DFT results

1. CaYPtAu (space group Amm2): DFT (r2SCAN) ΔE<sub>f</sub> -1.03 eV atom⁻¹
2. InAuPtTe<sub>3</sub> (space group Cmcm, no. 63): r²SCAN+rVV10 ΔE<sub>f</sub> -0.29 eV atom⁻¹
3. C7H6N4S (space group P-1): r²SCAN+rVV10 ΔE<sub>f</sub> 0.12 eV atom⁻¹
4. Cs2LiGaCl6 (space group P-3m1): r²SCAN+rVV10 ΔE<sub>f</sub> -2.00 eV atom⁻¹